Calculated properties

When Sn₂La₂S₃OCl₂ (space group Pm, No. 6) is calculated with DFT-r2SCAN, the static dielectric constant ε0 is 11.9.
When Al₃LuO₆ (space group R3, No. 146) is calculated with r2SCAN+D3(BJ)-ATM, the static dielectric constant ε0 is 12.3.
When MgCa₃F₈ (space group Immm, No. 71) (on the lattice of MgCd3F8) is calculated with DFT-PBEsol, the static dielectric constant ε0 is 6.8.
When IrRbK₂H₆ (space group Fm3̄m, No. 225) is calculated with DFT-r2SCAN, the static dielectric constant ε0 is 7.8.
When AgNaBeSiSe₄ (space group I4̄, No. 82) (-1.6% uniaxial strain along [110]) is calculated with DFT-PBEsol, the static dielectric constant ε0 is 9.6.
We ran DFT-r2SCAN on Ag₂SrSiS₃Se (space group P1, No. 1) and found that its static dielectric constant ε0 is 13.0.
We ran DFT-r2SCAN on ordered MgS₀.₅Te₀.₅ (space group R3m, No. 160) (+4.5% shear strain between [1-100] and [0001]) and found that its static dielectric constant ε0 is 7.2.
When LiTaPtHg (space group F-43m) is calculated with DFT-PBEsol, the static dielectric constant ε0 is 30.7.